rev-vdW-DF2//PBE0-D3(BJ) predicts that the gas-phase reaction Al(CH3CH(CH2)CH3)2(acac) → Al(CH3CH(CH2)CH3)(CH3CHCH2)(acac) + CH3 (acac: acetylacetonate) (remark: not checked against measurements) has a reaction enthalpy at 298 K of 332.6 kJ mol⁻¹.

DFT (PBEsol) gives atomic Mo on a single SnS2 sheet (1T polytype, isolated adatom) (remark: the same calculation in r2SCAN+rVV10 missed its lab check on barriers; functionals disagree on its spin) a hopping diffusion barrier E_hop along the lowest-barrier direction of 1.749 eV.

r²SCAN-D4//PBE0-D3(BJ) predicts that the gas-phase reaction TeH(NiPr2) → Te + HNiPr2 (remark: not checked against measurements; spin-orbit coupling is treated only roughly) has a reaction enthalpy at 298 K of 44.2 kJ mol⁻¹.

transition-state theory on optB88-vdW//r²SCAN+rVV10 predicts that bis(ethylcyclopentadienyl)ruthenium adsorbed on a full inhibitor layer of aniline (bound by aniline + OH* → C6H6N* + H2O; 4.2 per nm²) on a-HfO2 slab with 6.7 surface OH per nm² (supercell area 1.19 nm², p_gas = 10 Pa) (remark: not checked against measurements; one patch of a glass that a learned potential made; with estimated vibrations) has a log10 θeq of the intact molecule at 250 °C, neglecting reactions of -5.5.